compound; symmetry; case; method; N(E) within ~0.4 eV of EF [states/eV per atom]
ZrMoSe2Te2; P3m1, no. 156; Sb substituting for Se (SbSe) (next to 3 Zr), doped with 25% antimony; GGA-PBEsol; 0.473